Computed values

Crystal; Symmetry; Case; Theory; Remark; Result
Mg3CrN4; Pmn21; O substituting for N (site 2 of 3), 1 in 16; r2SCAN+rVV10; -; "total spin moment ms of the cell 1 Bohr magnetons; maximum local spin moment 0.819 Bohr magnetons"
tetragonal Zr4NbZn5; P4/mmm, tetragonal; neutral point defect V_Zn (site 2 of 3), 40-atom cell, μi = μi(pure element); vdW-DF2; doubtful: it includes the strain energy of another functional's geometry; defect formation enthalpy ΔHf 0.64 eV
(100) tetragonal Pt4In surface; I4/m, tetragonal; film thickness 6.3 Å; r2SCAN+SOC; -; E_vac − EF 5.00 eV
trigonal MgHgZn4Te6; P3m1, trigonal; -; HSE06; -; formation enthalpy -0.61 eV per atom